Calculated properties

With DFT-r2SCAN, we obtain for the (11$\bar{2}$0) facet of Ba1 Ir1 O6 Sb1 (#149) (5.3 Å thick film) a magnetic moment of 0.00 μB/atom. Calculations on CsRbMgCrH6 (P3m1) with r2SCANh yield a magnetic moment of 0.20 μB/atom. With DFT-r2SCAN, we obtain for the (11$\bar{2}$0) facet of Co4 Ir3 Rh1 (#160) (5.3 Å thick film) a magnetic moment of 1.17 μB/atom. With DFT-PBEsol, we obtain for a (100) film of CrCo5 (about 7 Å thick ({110} on the underlying cubic axes), with Mn for the outermost Co) (remark: doubtful) a magnetic moment of 1.44 μB/atom. Calculations on the (100) surface of BaMn2Ge2 (I4/mmm) (6.0 Å film) with DFT-r2SCAN yield a magnetic moment of 0.98 μB/atom. Calculations on Co1 Si1 (#62) with PBEsol+SOC yield a magnetic moment of 0.09 μB/atom. With DFT-r2SCAN, we obtain for the (10-10) surface of D019 Fe3Ga (P63/mmc) (8.8 Å film) a magnetic moment of 1.86 μB/atom. With PBEsol+SOC, we obtain for As1 Mn1 Ru2 (#225) a magnetic moment of 0.99 μB/atom.